N_O near the SiO₂/Al₀.₂₅Ga₀.₇₅N heterointerface on the polar faces, 5.5 Å into the amorphous SiO2 from interface 2, the N face, (000-1), of Al0.25Ga0.75N against SiO2, at a site bonded to 2 Si by DFT (r2SCAN) (remark: one site in one model; its depth differs with its charge; the same calculation in HSE06 missed its lab check) → trap energy E_T − E_V for the 0/-1 transition, with respect to the Al₀.₂₅Ga₀.₇₅N valence band 2.14 eV